Simulation summary

Calculations on the aqueous cleavage of the Si-N bond of SiCl(OH)2-NHSiH3 (a cluster model of nitride with leftover Cl) by water (helped by NH3) (3 further explicit waters, etchant at 1 mol/L, associative path) with PBE0-D3(BJ)/SMD//B3LYP-D4 (remark: this method missed its lab check; the change with temperature is unreliable; ωB97M-V's Si-N barriers are far below those from measured etch rates) yield a log10 of the Eyring rate constant per bond (s⁻¹) at 80 °C and 1 M etchant of 2.4.